Formula; Method; Remark; Result
I41md NbP(001) on Pnma PdSi(101); r2SCAN+rVV10; the work of separation and contact potential missed their lab checks; "work of separation 2.33 J/m²; contact potential -0.29 eV"
BiFeO3 (11-20) covered by ZnSe (110); r2SCAN+rVV10; -; "work of separation 0.91 J/m²; interface dipole 1.06 eV"
Re (0001)/LiAlO2 (100) interface; r2SCAN+rVV10; this method failed a lab check: a work of adhesion's change between two substrates; "work of separation 1.02 J/m²; work of adhesion (at most twice the metal's surface energy) 1.02 J/m²; contact angle 133 degrees"
R3m NiS(10-11) on R-3 MnTiO3(01-12); r2SCAN+rVV10; this method failed a lab check: work of separation; work of separation 0.73 J/m²
Si2N2O (100) covered by KInTe2 (211); r2SCAN+rVV10; -; "work of separation 1.10 J/m²; interface dipole -0.66 eV"
I41md TaP(001) on P-4m2 CdZnTe2(100) [zincblende (110)]; r2SCAN+rVV10; this method failed a lab check: work of separation; work of separation 0.70 J/m²
ZrMo2O8 (20-1) covered by NiSb (0001); r2SCAN+rVV10; this method failed a lab check: work of separation; work of separation 0.78 J/m²
Nb(110) on LiAlO2(100) (γ-LiAlO2 structure); r2SCAN+rVV10; this method failed a lab check: a work of adhesion's change between two substrates; "work of separation 1.53 J/m²; work of adhesion (at most twice the metal's surface energy) 1.53 J/m²; contact angle 112 degrees"